First-principles data

At the PET-OMat-S+D3(BJ) (machine-learned potential) level, Hf2Pt2GaBi intermetallic (P-4m2) shows a lowest optical phonon at the zone centre (negative if imaginary) of 90.85 cm⁻¹.
According to GGA-PBEsol, the lithium uranium oxide Li6UO6 (R-3m) (+3% equibiaxial strain in (0001)) has a lowest optical phonon at the zone centre (negative if imaginary) of 66.13 cm⁻¹, a mean electronic relative permittivity of 3.195, a long-wavelength refractive index (mean over directions) of 1.787 and a birefringence (extraordinary less ordinary index) of -0.085.
According to PET-OMat-S (machine-learned potential), Hf2Cu2GaSiAs2 (P-4m2) has a lowest optical phonon at the zone centre (negative if imaginary) of 71.46 cm⁻¹.
According to GGA-PBEsol, Ir4SiGe (Pmn2_1) has a lowest optical phonon at the zone centre (negative if imaginary) of 85.24 cm⁻¹.